Calculated properties

## alpha-diniobium carbide(201) (Pnma, no. 62)
r²SCAN results
work function: 3.84 eV

## Ca2AuSi2 (Immm), (112) surface
r²SCAN results
work function: 3.45 eV

## La3NiAlS7 (P63, no. 173)
r²SCAN results
energy of formation: -1.96 eV per atom

## GeSi7 (P-43m), (100) surface
r²SCAN results
surface energy: 1.57 J/m²

## Co3In2Sn2 (Immm)
r²SCAN results
largest atomic moment: 1.02 μB
magnetisation: 0.19 T
size of the spin polarisation at Fermi level: 15 %
lead of parallel spins over the best other order: 21 meV per magnetic atom

## Fe6Ga5 (C2/m)
r²SCAN results
shear modulus: 66 GPa
Young's modulus: 171 GPa

## RbKS (Pnma, no. 62)
the RPA on a reaction (on r²SCAN's orbitals) results
energy to give off solid S by the RPA: 3.76 eV per S atom

## Hf4Ni3As8 (P-4m2, no. 115)
r²SCAN results
energy of formation: -0.73 eV per atom